clean W(110) surface, reaction SiH(NMe2)3 → Si(NMe2)3* + H* (SiH(NMe2)3 = tris(dimethylamino)silane) at a full inhibitor layer of butanethiol (bound by BuSH → C4H9S* + ½ H2; 6.1 per nm²), less one molecule per cell,, supercell area of 1.48 nm² by rev-vdW-DF2//r2SCAN+rVV10 (remark: not checked against measurements; from a constrained structure, not a true saddle; the inhibitors move aside, over an unknown barrier; the reference layer relaxed to a lower form) -> TS energy relative to separated reactants 3.73 eV, activation energy Ea referenced to the adsorbed state 4.23 eV
clean Co(0001) surface, bis(cyclopentadienyl)cobalt adsorbed on a full inhibitor layer of acetic acid (bound by AcOH → C2H3O2* + ½ H2; 6.8 per nm²), less one molecule per cell,, supercell area of 1.47 nm² by transition-state theory on r2SCAN+rVV10 (remark: not checked against measurements; its electronic state is in doubt; the inhibitors move aside, over an unknown barrier; with estimated vibrations) -> activation energy for molecular desorption from the Arrhenius equation at 250 °C 0.41 eV, log10 of the pre-exponential for desorption of the adsorbed molecule without reaction, in s⁻¹, at 250 °C 16.5, log10 of the first-order rate constant for molecular desorption in s⁻¹ at 150 °C 11.6, log10 of the first-order rate constant for molecular desorption in s⁻¹ at 250 °C 12.5